Simulation summary

Task: estimate the DFT (r2SCAN) result for potassium interstitial in amorphous TaN (starting positions at the largest voids, after relaxation, mean over sites) (remark: not checked against measurements; a learned potential made the glass; the glass settled further at some sites).
Answer: solution energy referenced to bulk K 2.05 eV

Task: estimate the r²SCAN+rVV10 result for one triplet O2 molecule in borophosphosilicate glass with three B and two P to 14 Si (modelled as Si28B6P4O75) (at one cell's lowest site, centred 3.11 Å from the nearest atom of the undisturbed glass, closest contact O to O 3.05 Å) (remark: not checked against measurements; the glass is a bond-switching model; the search can miss sites where the gas takes an electron or reacts).
Answer: dissolution energy (referenced to the free gas, negative if favorable) -0.29 eV and zero-point energy (ZPE) contribution to the energy of solution 0.02 eV

Q: What does RPBE on r²SCAN geometries give for interstitial Ta in ZrN (space group Fm-3m) (remark: not checked against measurements)?
A: The solution energy of Ta relative to bulk Ta is 10.32 eV.

Task: estimate the PBE0-D3(BJ) on r²SCAN+rVV10 geometries result for one N2 molecule in hydrogenated a-C containing 36 atom % H (C₉₆H₅₄ supercell) (most stable location in one simulation box, center-to-nearest-atom distance in undisturbed glass: 2.69 Å, shortest contact: N···H 2.62 Å) (remark: not checked against measurements; the glass is a bond-switching model; for the intact gas, which may also react with the glass).
Answer: dissolution energy (referenced to the free gas, negative if favorable) -0.28 eV

Task: estimate the PBEsol on r²SCAN geometries result for indium interstitial in amorphous Ta₅₀Si₂₀N₃₀ (starting positions at the largest voids, after relaxation, mean over sites) (remark: not checked against measurements; a learned potential made the glass; the glass settled further at some sites).
Answer: solution energy referenced to bulk In 1.58 eV

Q: What does DD-PBE0 on r²SCAN geometries give for cobalt interstitial in amorphous Al₂O₃ (net charge +2, Fermi energy at midgap, cell average over ground-state sites) (remark: not checked against measurements; a learned potential made the glass)?
A: The E_sol vs. isolated Co atom is -4.00 eV.

Task: estimate the PBE0-D3(BJ) on r²SCAN+rVV10 geometries result for one He atom in amorphous organosilicate dielectric (SiCOH) with a CH₂ bridge fraction of 0.25 (model composition Si₃₂C₁₆O₄₈H₃₂) (most stable location in one simulation box, center-to-nearest-atom distance in undisturbed glass: 2.57 Å, shortest contact: He···H 2.59 Å) (remark: not checked against measurements; the glass is a bond-switching model).
Answer: dissolution energy (referenced to the free gas, negative if favorable) -0.04 eV

Q: What does r²SCAN+rVV10 on rescaled r²SCAN geometries give for the point defect Sᵢ in Mo (space group Im-3m, No. 229) (preferred site, S with 6 Mo nearest neighbors, H₂S as S source and H₂ as by-product) (remark: not checked against measurements)?
A: The heat of solution without zero-point correction is 4.06 eV and the zero-point-corrected dissolution energy (zero-point term from r²SCAN) is 4.01 eV.